First-principles data

| formula | symmetry | case | functional | remark | result |
|---|---|---|---|---|---|
| amorphous indium gallium oxide with an atomic In:Ga ratio of 1:2 | - | O atom (bonded to 2 In and 1 Ga; 2.79 Å from the defect) at interstitial H (charge -1; as H on metal; nearest metals Ga at 1.6 Å, In at 1.9 Å, Ga at 2.9 Å, Ga at 3.3 Å and In at 3.6 Å) | DFT-r2SCAN | not checked against measurements; a learned potential made the glass; usually not the lowest form at this charge; without the cell's charged background, about 0.2 eV higher per unit of positive charge; with the core hole its sign may differ | initial-state O 1s binding-energy shift (relative to its element's mean in the defect-free film) -0.06 eV; initial-state O 1s binding-energy shift (relative to the same atom without the defect) 0.00 eV |
| rutile TiO2 | P42/mnm | Co on Ti's site, charge 0, spin 1/2, about C1 symmetry, nucleus: O with 3 Ti at 1.94 to 1.96 Å, 4.05 Å from the atom with the most spin | PBEsol on HSE06 geometries | a lower, rearranged state exists | isotropic ¹⁷O hyperfine coupling a -0.26 MHz; axial ¹⁷O hyperfine coupling b (A∥ = a + 2b) -0.94 MHz; quadrupole coupling eQVzz/h of ¹⁷O 1.09 MHz; net spin on the atom (in its Voronoi cell) 0.005 electrons |
| Zn and Hf co-doped wurtzite Al0.75Sc0.25N (4.17% and 4.17% of cation sites, respectively) | - | unstressed, one Al32Sc12Hf2Zn2N48 SQS, +P to −P along the lowest unconstrained path located, 48 f.u. switched | r2SCAN+rVV10 | not checked against measurements | switching barrier 69.2 meV per formula unit |
| (100)-oriented Si0.5Ge0.5 with a 2×1 surface whose dimer atoms each carry one Cl | - | etch step (*Si)GeCl3 + *Si-Cl → *Si-*Si + GeCl4(g), where the two that stay were already bonded before the step (GeCl4 leaving, with a neighbour's Cl; once the site has reacted with 2 HCl), at the germanium atom originally bound to chlorine at 2.15, 2.16 and 2.16 Å and to silicon at 2.45 Å, with the 2.45 Å bond being cleaved, 1.22 nm² slab model | HSE06-D3(BJ)//r2SCAN+rVV10 | not checked against measurements; includes the strain of a crowded layer; may include the relief of strain in an etched pit; one random arrangement of the alloy | reaction energy (to the adsorbed products, before desorption) 1.36 eV |
| α-quartz germanium dioxide | - | H–vacancy complex (H_i–V_Ge), charge -3, atom: O with 1 H at 1.06 Å and 1 Ge at 1.72 Å, 1.1 Å from the defect | r2SCAN ΔSCF | such values missed their lab check | final-state (screening) part of the O 1s shift (relative to the perfect crystal) 0.24 eV |
| α-quartz silica | - | Ga–As complex (Ga_Si–As_Si), charge +1, spin 1/2, about C1 symmetry, nucleus: As with 4 O at 1.65 to 1.68 Å, part of the defect, 4.39 Å from the atom with the most spin | DFT-HSE06 | HSE06, which gave the structure, may spread the hole too far; the isotropic part lacks core polarization; in a test radical the isotropic part was over 25% off the all-electron value | principal ⁷⁵As hyperfine value (smallest in size) -1.68 MHz; principal ⁷⁵As hyperfine value (middle in size) -2.13 MHz; principal ⁷⁵As hyperfine value (largest in size) -2.16 MHz |
| Si2H6 adsorbed on Si-terminated tetragonal MoSi2(112) precovered with 3.6 (Cp) per nm² | - | periodic surface cell of 1.65 square nanometres | RPBE//rev-vdW-DF2 | the same calculation in rev-vdW-DF2 missed its lab check on clean surfaces; the search may have missed a lower arrangement of the layer; the clean surface's cell may differ in width | change in adsorption energy from the clean surface (positive if weaker) 0.05 eV |
| the reaction Mo(acac)3* → Mo(acac)2* + acac* on Mo(110) precovered with 3.4 C2H5 per nm² | - | 1.75 nm² cell, acac: acetylacetonate | harmonic transition-state theory on r2SCAN+rVV10//rev-vdW-DF2 | the same calculation in rev-vdW-DF2 missed its lab check on clean surfaces' barriers; may be too fast, as any rise to the separated fragments isn't counted | log10 of the forward rate constant in s⁻¹ (200 °C) 10.8; log10 of the forward rate constant in s⁻¹ (300 °C) 11.5; log10 of the forward rate constant in s⁻¹ (400 °C) 12.0; log10 of the reaction probability per collision from the gas (300 °C, if the layer doesn't block it) 0.0 |
| amorphous Si3N4 with 4.3 F and 4.3 NH per nm² | - | etch step (*N)3SiF + H(g) → (*N)2SiF• + *NH (H• breaking the Si-N back bond, from the N side), at a site with one Si that starts bonded to F at 1.58, N at 1.73, N at 1.77 and N at 1.80 Å, whose 1.73 Å bond breaks, 1.16 nm² cell | r2SCAN+rVV10 | one patch of a glass that a learned potential made; one site of one small amorphous model; the saddle covers only a later part of the step; the surface is metastable, as it has a lower form | calculated gap of the thin slab with its surface states (at the transition state) 1.26 eV |
| conversion of SiF3(CH2CH3) and H2O to CH3(CH3) and SiF3(OH) in an aqueous medium | - | un-ionized molecules at 1 M in pure water, without explicit solvation | DLPNO-CCSD(T)/CBS//B3LYP-D4 plus ωB97M-V/SMD solvation | checked against only a few measurements | Gibbs energy of reaction at 25 °C -93.3 kJ/mol |
| gaseous CoCp(OH2) | - | name: aqua(cyclopentadienyl)cobalt | binary-encounter-Bethe (BEB) theory on G0W0 levels//ωB97X-D3(BJ) | not checked against measurements | total electron-impact ionization cross section at 50 eV 19.5 Å²; total electron-impact ionization cross section at 70 eV 20.8 Å²; total electron-impact ionization cross section at 100 eV 20.6 Å²; total electron-impact ionization cross section at 200 eV 17.2 Å²; total electron-impact ionization cross section at 500 eV 10.7 Å²; total electron-impact ionization cross section at 1000 eV 6.67 Å² |
| amorphous gallium zinc oxide with an atomic Ga:Zn ratio of 5:1 | - | Zn atom (bonded to 4 O; 3.58 Å from the defect) at an O vacancy holding one H (charge -1; as H on metal; the missing O was bonded to 3 Ga; nearest metals Ga at 1.6 Å, Ga at 1.7 Å, Ga at 2.2 Å, Ga at 3.2 Å and Ga at 3.3 Å) | HSE06 on r2SCAN geometries | such values missed their lab check; a learned potential made the glass; metals trap two of the electrons | quadrupole coupling C_Q of ⁶⁷Zn -27.4 MHz |
| monoclinic zirconia | - | Ta–Mg complex (Ta_Zr–Mg_Zr), lowest formation energy configuration for each q | DFT-HSE06 | not checked against measurements | relaxation volume (charge -1, Fermi level at the valence band top) -3.9 Å³; relaxation volume (charge -1, Fermi level at the conduction band bottom) -3.3 Å³; slope of the formation energy with tensile biaxial strain in the (001) plane (charge -1, Fermi level at the valence band top) 66 meV/%; slope of the formation energy with tensile strain under uniaxial stress along [100] (charge -1, Fermi level at the valence band top) -10 meV/% |
| MgZnSe2 | P-4m2 | substitutional K on the Zn site, ordered alloy | DD-RSH-CAM | a lower state may be missing; a charge may not be stable; this method missed its lab check on levels | emission width at 300 K (electron capture at charge 0) 0.37 eV |
| Si diffusion along the symmetrical [1-10] tilt boundary (Σ = 3, (112) boundary plane) in body-centred cubic W | - | - | DFT-PBEsol | the same calculation in r2SCAN missed its lab check | activation energy including any defect formation (along [1-10]) 4.71 eV; activation energy including any defect formation (along [11-1]) 4.63 eV; activation energy in the easiest direction minus the bulk's -0.34 eV; activation energy in the easiest direction minus the bulk's, plus the segregation energy -0.68 eV |
| rhodium silicide (RhSi) | Pnma | vacancy-assisted Ag migration, Si-substitutional, in a pair with V_Si, axes chosen so that c > a > b | DFT-r2SCAN | - | Bader charge of Ag (in the lowest state) -0.02 e; magnetic moment of Ag (in the lowest state) 0 μB; relaxation volume (in the lowest state) 3.2 Å³; shortest Ag-Si distance (in the lowest state) 2.55 Å; shortest Ag-Rh distance (in the lowest state) 2.59 Å |
| the reaction SiH3N(CH3)2* → N(CH3)2* + SiH3* on Ni-terminated δ-Ni2Si(100) (axes b < a < c) precovered with 5.7 Cl per nm² | - | 1.05 nm² cell | harmonic transition-state theory on rev-vdW-DF2 | this method missed its lab check on clean surfaces' barriers; the layer rearranges into a higher form than its reference, and a lower one may exist; it may split as it lands; may be too fast, as any rise to the separated fragments isn't counted | log10 of the forward rate constant in s⁻¹ (200 °C) 2.9; log10 of the forward rate constant in s⁻¹ (300 °C) 4.3; log10 of the forward rate constant in s⁻¹ (400 °C) 5.3 |
| antimony telluride (Sb2Te3) | - | recoiling Sb atom, tetradymite structure, primary knock-on atom coordinated by 6 Te, 140-atom simulation cell at 0 K with the r2SCAN+rVV10 lattice, Miller-Bravais recoil direction [-0.38 -0.62 1 0.15], 31° from the nearest bond direction, straight-line path passing 1.5 Å from the Te atom 2.6 Å ahead, single 7.57 eV recoil event | PBEsol on r2SCAN geometries | not checked against measurements | energy stored in the relaxed damage 0.99 eV |
| interstitial H near the interfaces of ZrO2 over SiO2 on Si(001) | - | 0.7 Å into the amorphous SiO2 from interface 1, the upper (001) face of Si against SiO2, bonded to 2 Si at charge +1, bonded to 1 Zr at charge -1 | DFT-HSE06 | one site in one model; its depth differs with its charge | net spin moment (charge state -1) 0.00 μB; length of the H atom's shortest bond, to Zr (charge state -1) 1.834 Å; intrinsic atomic orbital (IAO) charge of the H atom (charge state -1) -0.27 e |
| In-Ga-Zn oxide (amorphous, 3:1:1 metal atomic ratio) | - | O atom (bonded to 3 In at 2.06 to 2.14 Å), defect-free, melt-quenched sample 6 | HSE06 on r2SCAN geometries | such values missed their lab check; a learned potential made the glass; the sign means little, as η is near 1 | quadrupole coupling C_Q of ¹⁷O 4.01 MHz |
| aqueous species Ge(C2H4NO2)2(OH)4²⁻ | - | octahedral, singlet, ligand bound by 2 amine N; ligand, in any protonation state: glycinate | ωB97M-V/SMD//B3LYP-D4 with 12 explicit outer waters | - | total intrinsic atomic orbital charge on the outer waters -0.71 e |
| hydroxylated wurtzite ZnO(10-10) slab with surface densities of 3.0 terminal OH, 3.0 bridging OH and 3.0 H2O per nm² | - | surface O atom (bonded to H and Zn, and to Hf of the adsorbate; accepting an H bond from O; 0.1 Å above the adsorbate-free surface's top heavy atom) beside the adsorbed product of the step O-H* + Hf(NMe2)4 → O-Hf(NMe2)3* + HNMe2, adsorption density 0.75 nm⁻² | PBEsol ΔSCF on r2SCAN+rVV10 geometries | its lab check passed, but had no case like this; the product may have lower forms | core-level O 1s binding energy (from the vacuum level of the adsorbate-free surface, calibrated to one measured line) 536.61 eV; core-level O 1s binding-energy shift (relative to the substrate's own line) 1.56 eV |
| In-Ga-Zn oxide (amorphous, 3:1:2 metal atomic ratio) | - | Zn atom (bonded to 5 O; 3.16 Å from the defect) at an O vacancy holding one H (charge -1; as H on metal; the missing O was bonded to 3 In; nearest metals In at 1.9 Å, In at 2.2 Å, In at 2.2 Å, Zn at 3.5 Å and Zn at 3.5 Å) | HSE06 on r2SCAN geometries | such values missed their lab check; a learned potential made the glass; it may ionize in a larger cell; metals trap two of the electrons, and in HSE06 such forms are almost never as stable as charge +1; includes a lasting rearrangement of the glass; the sign means little, as η is near 1 | quadrupole coupling C_Q of ⁶⁷Zn 7.3 MHz |
| InP (F-43m) with Ga on 3.12% of the In sites (6.1×10²⁰ cm⁻³) | - | periodic array of neutral dopants, at the undoped r2SCAN+rVV10 lattice, no spin-orbit coupling | DFT-r2SCAN | not checked against measurements | calculated band gap of the undoped host 1.083 eV; calculated gap between the doped cell's filled and empty bands (at the sampled k-points) 1.058 eV |
| amorphous indium gallium oxide with an atomic In:Ga ratio of 2:1 | - | O atom (bonded to 1 In and 2 Ga; 2.73 Å from the defect) at an O vacancy with one H 4.4 Å away (charge +1; as H on metal; the missing O was bonded to 1 In and 2 Ga; the metals nearest to the vacant site are Ga at 2.1 Å, Ga at 2.5 Å, In at 2.7 Å, In at 3.1 Å and Ga at 3.2 Å) | DFT-r2SCAN | not checked against measurements; a learned potential made the glass; without the cell's charged background, about 0.2 eV higher per unit of positive charge; with the core hole its sign may differ | initial-state O 1s binding-energy shift (relative to its element's mean in the defect-free film) 0.32 eV; initial-state O 1s binding-energy shift (relative to the same atom without the defect) 0.25 eV |
| 4H-silicon carbide | - | H–Sc complex (H_i–Sc_Si), quasi-cubic (k) Si site, total magnetic moment 1 μB for q = -1 and 0 μB for q = -2, metastable configuration for q = -1 | HISS | one charge is never the lowest (negative U); such values missed their lab check | emission width at 0 K (electron capture at charge -1) 0.70 eV; emission width at 0 K (hole capture at charge -2) 0.33 eV |
| Br-Si(100) surface (2×1, 1 Br on each dimer atom) | - | etch step (*Si)2(*SiBr)SiBr + H2O(g) + H2O(g) → (*Si)2(*SiBr)Si(OH) + HBr(g) + H2O(g) (H2O replacing Br, with a second H2O as the proton's relay), lateral cell size: 1.18 nm² | HSE06-D3(BJ)//r2SCAN+rVV10 with a CCSD(T) cluster correction | not checked against measurements | co-adsorption energy of both molecules before reaction (negative if bound) -0.51 eV; reaction energy (from the separated reactants to the separated products) 0.22 eV; reaction energy (from the separated reactants to the adsorbed products, before desorption) -0.35 eV; desorption energy of both gaseous products 0.57 eV |
| cubic yttrium oxide | - | Zr–Ge complex (Zr_Y–Ge_Y), lowest formation energy configuration for each q | DFT-HSE06 | not checked against measurements | change in formation energy at a hydrostatic volume change of -1.5% (charge 0) -47 meV; change in formation energy at a hydrostatic volume change of +1.5% (charge 0) 37 meV; change in formation energy at -2% biaxial strain in the (001) plane in the most favourable orientation (charge 0) -167 meV; change in formation energy at +2% biaxial strain in the (001) plane in the most favourable orientation (charge 0) -91 meV; change in formation energy at -1% strain under uniaxial stress along [110] in the most favourable orientation (charge 0) -65 meV; change in formation energy at +1% strain under uniaxial stress along [110] in the most favourable orientation (charge 0) -23 meV |
| gas-phase dissociation InH(NMe3)⁻ (in loosely held pieces) → In(NMe3)⁻ (as loosely held pieces) + H | - | - | ωB97M-V//ωB97X-D3(BJ) | not checked against measurements; the ion is at best metastable; a dipole-bound anion wouldn't show in this basis | dissociation energy at 0 K 2.52 eV |
| Ta on S's site in free-standing monolayer 2H-MoS2 | - | - | DFT-HSE06 | such sites, shapes and spins missed their lab check | distance from the Ta atom to its nearest neighbour, S (charge -1) 2.48 Å; Bader charge of the Ta atom (charge -1) 1.03 e |
| the reaction Ru(Me-amd)2(CO)2* → Ru(Me-amd)(CO)2* + Me-amd* on Ru(10-15) precovered with 5.9 CH3 per nm² | - | 1.69 nm² cell, Me-amd: N,N'-dimethylacetamidinate | harmonic transition-state theory on r2SCAN+rVV10//rev-vdW-DF2 | the same calculation in rev-vdW-DF2 missed its lab check on clean surfaces' barriers; the layer rearranges into a higher form than its reference, and a lower one may exist; the search may have missed a lower arrangement of the layer; may be too fast, as any rise to the separated fragments isn't counted | log10 of the forward rate constant in s⁻¹ (200 °C) 12.5; log10 of the forward rate constant in s⁻¹ (300 °C) 12.7; log10 of the forward rate constant in s⁻¹ (400 °C) 12.8; log10 of the reaction probability per collision from the gas (300 °C, if the layer doesn't block it) 0.0 |
| self-trapped holes (a peroxide at charge +2) in amorphous Ga-Zn oxide (Ga:Zn = 1:2) | - | mean value for sites at the upper edge of the valence band | HSE06 (relaxed in HSE06) | a learned potential made the glass; not checked against measurements, and a related check on crystals missed | transition level below conduction band (+2/0) 2.17 eV; transition level below conduction band (+2/+1) 2.05 eV; transition level below conduction band (+1/0) 2.41 eV; transition level above valence band (+2/0) 0.59 eV; transition level above valence band (+2/+1) 0.74 eV; transition level above valence band (+1/0) 0.38 eV |